First-principles data

| crystal | space group | system | functional | ΔH<sub>f</sub> [eV atom⁻¹] |
|---|---|---|---|---|
| BiNi<sub>2</sub>ScO<sub>6</sub> | R3 | - | r²SCAN+U | -1.79 |
| In<sub>2</sub>RuO<sub>5</sub> | P-3c1 | - | r²SCAN | -1.50 |
| MnGe<sub>2</sub>O<sub>4</sub>(AsO<sub>4</sub>) | P1 | - | HSE06 | -1.52 |
| PtIn4 | Im-3m | - | r²SCAN | -0.19 |
| Mn2Co3Ge | R-3m | - | r²SCAN | -0.15 |
| Mn3ZrN3 | P63/mmc | - | r²SCAN | -0.83 |
| Ba2AgSb | Fm-3m | - | r²SCAN+rVV10 | -0.86 |
| In<sub>2</sub>SnTe | I-42d | - | r²SCAN | -0.24 |
| cubic PbVO3 | Pm-3m | - | r²SCAN | -2.08 |
| GeTc<sub>2</sub>O<sub>6</sub> | P4<sub>2</sub>/mnm | - | HSE06 | -1.61 |
| Fe2CoNi | Fm-3m | - | r²SCAN | -0.08 |
| PtWCl6 | P-1 | - | HSE06+D3 | -0.78 |
| Ga(HF<sub>2</sub>)F<sub>2</sub> | P2<sub>1</sub>/c | - | r²SCAN+rVV10 | -2.50 |
| Ni<sub>2</sub>Sc<sub>2</sub>Te<sub>5</sub> | R-3m | - | r²SCAN+rVV10 | -0.70 |
| CaAl4As4S | Amm2 | - | r²SCAN | -0.91 |
| Hg<sub>3</sub>Bi<sub>2</sub>P<sub>4</sub> | F222 | - | r²SCAN+rVV10 | 0.13 |
| Sc2GaN3 | Imm2 | - | r²SCAN | -1.54 |
| AlHTe | P2<sub>1</sub>/c | - | r²SCAN+rVV10 | -0.30 |
| Zn<sub>11</sub>Ga<sub>2</sub>O<sub>14</sub> | P2/m | NSP calculation | r²SCAN+U | -1.78 |
| lead(IV) sulfide (PbS<sub>2</sub>) | P-3m1 | - | r²SCAN+rVV10 | -0.09 |
| tellurium monoxide (TeO) | P2<sub>1</sub> | - | r²SCAN+rVV10 | -0.81 |
| TmFe8Si4 | I4/mmm | - | r²SCAN | -0.28 |
| Gd<sub>3</sub>Ni<sub>2</sub>Pb | I4cm | - | r²SCAN | -0.41 |
| TaVSbTe6 | P1 | - | r²SCAN+rVV10 | -0.32 |
| fingerite (Cu<sub>11</sub>V<sub>6</sub>O<sub>26</sub>) | - | - | r²SCAN+U | -1.56 |
| Al2BN3 | Cmc21 | - | r²SCAN | -1.36 |
| LaNbS<sub>4</sub> | P2/c | - | r²SCAN+rVV10 | -1.64 |
| SrZnAl<sub>2</sub>S<sub>5</sub> | Pna2<sub>1</sub> | - | r²SCAN | -1.45 |
| Au6AlP3 | P-1 | - | r²SCAN+rVV10 | -0.07 |
| rock-salt ScBi | Fm-3m | - | r²SCAN+rVV10 | -0.86 |
| FeHf<sub>2</sub>ZrN<sub>5</sub> | Cm | - | r²SCAN | -1.45 |
| TeSO | P21 | - | r²SCAN+rVV10 | -0.45 |